AgSrO₂ (space group No. 123) by r2SCAN → compression modulus 106 GPa
NaTl₃Se₂O₆ (space group No. 164) by r2SCAN shifted to the HSE06 gap → refractive index at 589 nm (E ⊥ c) 2.09, refractive index nc at 589 nm 2.08
Au₆BaSi₂ (space group No. 123) by HSE06 → calculated band-gap energy 0.00 eV
NpHIBr (space group No. 160) by r2SCAN+rVV10 shifted to the HSE06 gap → direct absorption onset at α = 1 μm⁻¹ 3.28 eV, calculated absorption edge offset above Eg 0.00 eV, direct absorption onset at α = 10 μm⁻¹ 3.32 eV, optical absorption coefficient for vertical transitions at a wavelength of 589 nm 0.00 per μm, limiting efficiency of a 0.5-micrometre-thick solar cell based on the direct absorption spectrum 2.2 %
Y2FeAl4Ge2 (space group I4/mmm) by r2SCAN → Vzz(Y) 1.05 ×10²¹ V/m², (Vxx − Vyy)/Vzz at the Y site 0.04, Vzz(Fe) 3.96 ×10²¹ V/m², (Vxx − Vyy)/Vzz at the Fe site 0.06, Vzz(Al) 3.91 ×10²¹ V/m², (Vxx − Vyy)/Vzz at the Al site 0.92
V8Mo3 (space group C2/m) by r2SCAN → wavelength of the dip in reflectivity 420 nm, R_min at the reflectivity dip 54 %
Cu₂Sr₃O₆ (space group No. 139) by HSE06 → calculated smallest direct gap 1.11 eV
TiAsTe (space group Immm) by r2SCAN → wavelength of the dip in reflectivity 560 nm, R_min at the reflectivity dip 48 %
SnCaCl₆ (space group No. 12) by r2SCAN+rVV10 → effective electron mass in the c direction 0.56 m_e, conduction-band effective mass along the bc-plane normal 0.69 m_e, electron effective mass along the b axis 1.2 m_e
Sr₂TeI₂ (space group No. 164) by r2SCAN+rVV10 → effective mass of electrons in the (001) plane 0.44 m_e, effective electron mass in the c direction 0.77 m_e
Al₃CuHf₂ (space group No. 166) by r2SCAN → average hafnium spin moment with its induced spin polarisation included 0.30 Bohr magnetons
Cs4CeY3S8 (space group R-3m) by r2SCAN+rVV10 → energy above the convex hull 7 meV atom⁻¹, cohesive energy of the solid 4.98 eV per atom, density 4.22 g/cm^3
MgMnAu2 (space group Fm-3m) by r2SCAN → compression modulus 106 GPa
Rh₂CoZr₆ (space group No. 38) by r2SCAN → abs. cross section per particle volume (small sphere in water, 400–700 nm) 13 μm²/μm³, abs. cross section per particle volume (small sphere in water, 700–1350 nm) 4.0 μm²/μm³
Al₅GaZn₆ (space group No. 65) by r2SCAN → colour parameter L* 91, CIELAB a* (+ red, − green) -1, b* value -6, C*ab 6
LaSi₅ (space group No. 71) by r2SCAN → second-order elastic constant C11 146 GPa, second-order elastic constant C12 65.0 GPa, second-order elastic constant C13 35.3 GPa, second-order elastic constant C22 205 GPa, second-order elastic constant C23 57.3 GPa, second-order elastic constant C33 113 GPa
Ga₅Co₆Ta (space group No. 65) by r2SCAN → minimum cobalt–gallium bond distance d_min 2.49 angstrom, minimum tantalum–cobalt bond distance d_min 2.53 angstrom
CrHfP (space group No. 62) by r2SCAN → Cr spin moment magnitude (with SOC) 2.40 Bohr magnetons
TaTl3Po4 (space group I-43m) by r2SCAN+rVV10 → n-type DOS effective mass 2.3 m_e, conduction band effective density of states Nc at 300 K 8.7e+19 per cm³, energy difference between the first and second conduction bands 0.15 eV, hole effective mass 0.60 m_e, hole density-of-states effective mass 1.3 m_e, NV (300 K) 3.9e+19 per cm³
Zr₉LaO₂₀ (space group No. 1) by r2SCAN → average Bader charge of La 2.17 e, average Bader charge of Zr 2.69 e, average Bader charge of O -1.32 e
Ce₂Cs₂Se₅ (space group No. 64) by r2SCAN+rVV10 → n-type DOS effective mass 14 m_e, conduction band effective density of states Nc at 300 K 1.4e+21 per cm³, energy difference between the first and second conduction bands 0.00 eV, hole effective mass 1.9 m_e, hole density-of-states effective mass 5.9 m_e, NV (300 K) 3.6e+20 per cm³
Ba2IrPtSn4 (space group Amm2), 193Ir Mössbauer spectrum by r2SCAN → Ir isomer shift δ (vs. Ir metal) -0.36 mm/s
NpRu2Si2 (space group I4/mmm) by r2SCAN → calculated band-gap energy 0.00 eV
AuNb2S6 (space group C2/m) by r2SCAN+rVV10 → modulus of elasticity in shear 26.5 GPa, E-modulus 66.8 GPa, negative ratio of transverse to axial strain 0.26, density 5.35 g/cm^3, bulk modulus B 33.9 GPa, universal anisotropic index 4.9